Calculated properties

| crystal | space group | case | theory | remark | result | experiment |
|---|---|---|---|---|---|---|
| Sr2ScGaO5 | Ima2 | - | HSE06 hybrid DFT | - | calculated min. direct gap 4.50 eV | - |
| Al2Te4O11 | P21/c, No. 14 | - | HSE06 hybrid DFT | - | calculated min. direct gap 4.17 eV; ρ_calc 5.02 g/cm³; decomposition energy (negative if stable) 0 meV/atom | - |
| Mg3InGaO6 | R3m, No. 160 | - | HSE06 with spin-orbit coupling | - | calculated VBM–CBM gap 3.79 eV | - |
| Cs3W2N5 | I41 | (101) surface | r2SCAN meta-GGA | may be polar | E_surf 0.76 J m⁻² | - |
| V3Ru4Si | R-3m, No. 166 | (01-12) slab | r2SCAN meta-GGA | - | E_surf 2.70 J m⁻² | - |
| MoMn2B4 | Immm, No. 71 | (0 1 5) slab | r2SCAN meta-GGA | - | workfunction 4.55 eV | - |
| CuGaSeS | I212121 | (110) surface | r2SCAN meta-GGA | - | E_surf 0.47 J m⁻² | - |
| Zr2Al3C4 | P63/mmc, No. 194 | dilute limit of Be doping | r2SCAN meta-GGA | - | solution energy of Be on the C site 2.36 eV; enthalpy of solution of Be substituting for C at the solubility limit 2.58 eV; ΔV per Be-for-C substitution 7.7 Å^3 | - |
| CsCl-type LuCd | Pm-3m | - | r2SCAN meta-GGA | - | heat of formation -0.33 eV atom⁻¹ | - |
| SrGe2O5 | Cmce | neutral O vacancy, O-rich | r2SCAN meta-GGA | - | E_form 3.07 eV | - |
| Ni6SiS2 | I4mm, No. 107 | - | r2SCAN meta-GGA | - | atomic volume 11.9 Å^3/atom | - |
| Bi24PtAs7S48 | P1, No. 1 | - | r2SCAN+rVV10 | - | heat of formation -0.33 eV atom⁻¹ | - |
| Tl2GeSe3 | P-1, No. 2 | - | r2SCAN meta-GGA | - | bulk elastic modulus 16 GPa | - |
| La3TeS2 | P-3m1 | - | DFT (PBEsol) | - | modulus of rigidity 36 GPa; elastic modulus (E) 94 GPa | - |
| β-MnO2 | P42/mnm, No. 136 | - | B3LYP | - | heat of formation -1.83 eV atom⁻¹ | formation enthalpy -520 kJ/mol (β, 298.15 K) |
| Cu2InO4 | I41/a, No. 88 | - | r2SCAN+U | - | ρ_calc 7.02 g/cm³; decomposition energy (negative if stable) 32 meV/atom | - |
| CsCd(NO3)Br2 | P63/mmc, No. 194 | - | r2SCAN+rVV10 | - | heat of formation -1.06 eV atom⁻¹ | - |
| ScInS3 | P3m1, No. 156 | - | HSE06 hybrid DFT | - | calculated VBM–CBM gap 2.38 eV | - |
| chalcopyrite LiInSe2 | I-42d | - | r2SCAN meta-GGA | - | atomic volume 26.3 Å^3/atom | - |
| Sc2GeTe4 | C2/m, No. 12 | - | DFT (PBEsol) | - | modulus of rigidity 23 GPa; elastic modulus (E) 57 GPa | - |
| MgIrIn | Pmmm | neutral In vacancy | r2SCAN meta-GGA | - | net magnetic moment of the vacancy supercell relative to the pristine supercell 0.00 μ_B | - |
| PbY2O2 | I4/mmm, No. 139 | - | r2SCAN meta-GGA | - | bulk elastic modulus 66 GPa | - |
| BaCaAlF7 | P2/c, No. 13 | - | r2SCAN meta-GGA | - | modulus of rigidity 30 GPa; elastic modulus (E) 80 GPa | - |
| PrY3In4(AsO4)8 | I-42m | - | B3LYP | 4f levels left out | calculated energy gap including spin-orbit interaction 4.40 eV | - |
| ThWSi2 | Pnma, No. 62 | (0 1 0) slab | r2SCAN+rVV10 | - | E_surf 1.79 J m⁻² | - |
| Sc2GeSe4 | Fd-3m, No. 227 | phosphorus-for-selenium substitution (P(Se)) | the study of a defect (r2SCAN+rVV10, along one configuration coordinate) | - | full width at half maximum of the defect emission at room temperature 0.21 eV; HR factor of the defect 5.8 | - |
| Rh4SnSb3 | Pm, No. 6 | - | r2SCAN meta-GGA | - | modulus of rigidity 62 GPa; elastic modulus (E) 164 GPa | - |
| Cu2ZnIn2S5 | Cm | neutral S vacancy | r2SCAN meta-GGA | - | net magnetic moment of the vacancy supercell relative to the pristine supercell 0.00 μ_B | - |
| SrB2O4 | Pbcn, No. 60 | - | HSE06 with spin-orbit coupling where it matters, at 300 K | - | m*_DOS,h (HSE06) 5.21 m_0 | - |
| Pr2MgPd2 | P4/mbm, No. 127 | - | r2SCAN meta-GGA | - | atomic volume 24.4 Å^3/atom | - |
| TaZn3 | Pm-3m, No. 221 | (2 2 1) slab | DFT (PBEsol) | - | workfunction 4.28 eV | - |
| Ta2P4O15 | P21 | - | an optimally tuned hybrid with spin-orbit coupling | - | calculated VBM–CBM gap 7.35 eV | - |